First-principles data

[SevenNet-l3i5 (machine-learned potential)] CuPtNiGa (F-43m): formation enthalpy = -0.37 eV per atom
[PBEsol] B2 AuCd (Pm-3m): Young's modulus (Voigt–Reuss–Hill average) = 47.31 GPa, Poisson's ratio νH in the Hill approximation = 0.432